DFT results

1. cubic nickel monoaluminide (space group Pm-3m), kink in a ledge lying along [1-11] on the (110) surface plane, non-reconstructed vicinal (10 7 -2), kinks 11.6 Å apart, terraces 8.5 Å wide, Al-rich kink (ΔN_Al = +0.5 vs. crystal plus terraces): DFT (PBEsol) (remark: not checked against measurements; not converged with the slab's thickness or the k-mesh; negative in at least one functional, perhaps from numerical error or the kinks' interaction; depends on the convention for the step's length, here its perpendicular projection) kink formation energy (chemical potentials midway between the pure elements' limits) 66 meV